Q: What does r²SCAN give for an O vacancy with added 2 H near the interface of amorphous HfO2 on amorphous In3GaZn2O8 (0.5 Å into the amorphous In3GaZn2O8 from interface 1) (remark: one site in one model; shallow levels aren't counted; the passivant doesn't stay bonded at the defect; a nearby site is lower; a lower state of another sort isn't counted; includes a wider rearrangement of the stack)?
A: The thermodynamically stable charge state with EF at the valence band maximum of amorphous In3GaZn2O8 is 4 e and the equilibrium defect charge in the n-type limit, EF = EC of amorphous In3GaZn2O8 is 2 e.